A Ga atom (bonded to 5 O; 2.92 Å from the defect) at interstitial H (charge -1; as H on metal; nearest metals Ga at 1.6 Å, Ga at 2.3 Å, Ga at 2.4 Å, Ga at 2.9 Å and In at 3.2 Å) in amorphous In-Ga mixed oxide with a molar In-to-Ga ratio of 1:5 was studied in r²SCAN (remark: such values missed their lab check; a learned potential made the glass; usually not the lowest form at this charge), where its C_Q (e²qQ/h) of ⁷¹Ga equals 15.9 MHz and its quadrupolar asymmetry parameter ηQ equals 0.47.